Crystal; Symmetry; System; Functional; Result
Hg7SeSTe5; Cm; +0.75% biaxial strain in the (001) plane; SCAN; "total energy per atom referenced to zero strain 0.848 meV/atom; mean in-plane normal stress in the tension-positive convention 0.567 GPa"
tungsten digermanide; #139; pressurized to 3 GPa; WC+SOC; theoretical electronic band gap 0.00 eV